compound  symmetry  method  formation energy [eV/atom]
AlBa₃FSe₄  I4/mcm, No. 140  DFT-PBE  -2.00
CaLa3CuBi4  R3m  DFT-PBE  -0.85
lithium niobium selenide Li₃NbSe₄  P4̄3m, No. 215  DFT-r2SCAN  -1.17
lithium magnesium silicide Li₁₄Mg₂Si₃  R3m, No. 160  DFT-PBE  -0.16
hafnium rhodium aluminum boride Hf₂Rh₅AlB₂  P4/mbm, No. 127  DFT-PBE  -0.88
gadolinium tin sulfide Gd₂SnS₅  Pbam, No. 55  DFT-PBE  -1.45
P₃RhSi₃  Cm, No. 8  DFT-r2SCAN  -0.49
BKNiO₃  P2₁3, No. 198  r2SCAN+U  -2.04
lanthanum vanadium germanide LaVGe  I4/mmm, No. 139  DFT-r2SCAN  -0.59
strontium pyrosulfate (SrS₂O₇)  Pmn2₁, No. 31  r2SCAN+rVV10  -1.92
Li2BeP2  P-421m  DFT-r2SCAN  -0.56
LiNbO3-type FeO₃Sc  -  r2SCAN+rVV10  -2.79
As₂O₆Pb  P3̄1m, No. 162  HSEsol  -1.38
cobalt(IV) fluoride (CoF₄)  I4̄3m, No. 217  r2SCAN+U  -1.63
cesium rubidium zirconium fluoride CsRbZrF₆  F4̄3m, No. 216  DFT-r2SCAN  -3.64
Li2MnSe2  R-3m  r2SCAN+rVV10  -1.15